Task: estimate the DFT-PBEsol result for the band of the bend of OH bonded to Si (mixed with the Si-O stretch of OH bonded to Si; motion of the slab's own bonds; the higher in wavenumber of 2 such; one mode per cell) at the reacting site before the step O-MoCl4* + H2O → O-MoCl3(OH)* + HCl (earlier: MoCl5 binds at O-H and loses Cl as HCl) on α-cristobalite SiO2(101) slab bearing 4.9 single silanols (≡Si-OH) per square nanometer of surface (cell covering 1.6 square nanometres) (remark: such values missed their lab check in r2SCAN+rVV10).
Answer: harmonic frequency ω 983 1/cm